Simulation summary

Within r²SCAN+rVV10, 3R-MoSe₂ is found to have a Mo 4d PDOS per atom integrated over occupied states of 5.2, an occupied Mo 4d band center relative to the valence band maximum of -3.02 eV, a Se 4p PDOS per atom integrated over occupied states of 4.2 and an occupied Se 4p band center relative to the valence band maximum of -3.55 eV.
Al₃CuY₃Ge₂ (#189) was studied in r2SCAN, where its average Y Bader charge equals 1.56 e, its average Cu Bader charge equals -1.75 e, its average Al Bader charge equals 0.45 e and its average Ge Bader charge equals -2.14 e.
Within r2SCAN, Y2CuS4 (P21/c) is found to have an elastic stiffness constant C11 of 124 GPa, an elastic stiffness constant C12 of 56.9 GPa, an elastic stiffness constant C13 of 55.4 GPa, an elastic stiffness constant C22 of 153 GPa, an elastic stiffness constant C23 of 37.5 GPa and an elastic stiffness constant C33 of 83.1 GPa.
Ra2CdPoO6 (Fm-3m) was studied in r²SCAN shifted to the HSE06 gap + spin-orbit coupling, where its 589 nm absorption coefficient due to k-conserving transitions equals 7.3 per μm and its η_max of an ideal 0.5 μm thick solar cell (direct transitions only) equals 20.8 %.
InCd₂LiS₄ (#8) was studied in r2SCAN, where its m_e* equals 0.24 m_e.
Within r²SCAN+U, MnSb₂O₆Te (#15) is found to have a paramagnetic Curie–Weiss temperature of -14 K.
Within r²SCAN+rVV10, Sb2C4O5F12 (C2/c) is found to have a computed E_gap of 4.93 eV.
Within r²SCAN+rVV10 shifted to the HSE06 gap, PdRb₂Cl₃F (#38) is found to have a real part of the refractive index for E ∥ a at 589 nm of 1.60, a refractive index for 589 nm light polarised parallel to the b-axis of 1.83 and a refractive index along the c axis at 589 nm of 1.75.